1. MgLi₂SiS₄ in Pmn2₁: r2SCAN density 2.00 g/cm³, energy above competing phases -4 meV/atom, cohesive energy 4.01 eV/atom
2. sodium hexafluorotitanate in P321: r2SCAN+rVV10 net moment 0.00 μB per atom